{"formula": "α-cristobalite SiO₂(101) surface with 4.9 single silanol groups/nm²", "case": "reaction Zn-O-H* + SiH(NMe2)3 → Zn-O-SiH(NMe2)2* + HNMe2 (next cycle's ligand exchange; following O-H* + ZnMe2 → O-ZnMe* + CH4 and then O-ZnMe* + H2O → O-Zn(OH)* + CH4; the grafted Zn is bonded to one O and one OH of the surface), 1.63 nm² cell", "xc": "HSE06-D3(BJ)//r²SCAN+rVV10 with a ωB97M-V cluster correction", "remark": "r2SCAN+rVV10 missed its lab check on barriers; a higher saddle may lie on the way; other bonds change too; the barrier may be largely the molecule's release from another site; the reference surface relaxed to a lower form", "Ea (from the adsorbed state) [eV]": 0.27, "overall energy barrier including desorption (largest rise from any state to a subsequent one) [eV]": 0.29}
{"formula": "2×2 adatom structure of clean Ge(111)", "case": "reaction Si3H8(g) → Si2H5* + SiH3* (dissociative adsorption; Si2H5 goes to the Ge rest atom and SiH3 to the Ge adatom) at an adatom and the nearest rest atom (bare Ge and bare Ge), 1.66 nm² cell", "xc": "r²SCAN+rVV10", "remark": "this method missed its lab check on barriers", "activation barrier from the adsorbed state [eV]": 0.69, "TS energy vs. separated reactants [eV]": 0.24, "backward reaction barrier [eV]": 1.67, "overall kinetic barrier (largest cumulative energy climb between any state and a later one) [eV]": 0.69}